Computed values

* LaCuIn intermetallic [P-62m, #189]: r2SCAN+rVV10, with independent particles thin-film extinction coefficient (k) at λ = 365 nm 2.50, 365 nm refractive index (RI) of the film 2.07
* SmMn₂O₅ mullite: r2SCAN with the gap of HSE06, with independent particles thin-film extinction coefficient (k) at λ = 365 nm 0.18, 365 nm refractive index (RI) of the film 2.66
* LaCd₉Al₂ intermetallic [I4₁/amd, #141]: r2SCAN, with independent particles thin-film extinction coefficient (k) at λ = 365 nm 3.82, 365 nm refractive index (RI) of the film 1.25
* chromium titanium selenide (Cr₂TiSe₄) [C2/m, #12]: r2SCAN, with independent particles thin-film extinction coefficient (k) at λ = 365 nm 1.50, 365 nm refractive index (RI) of the film 2.90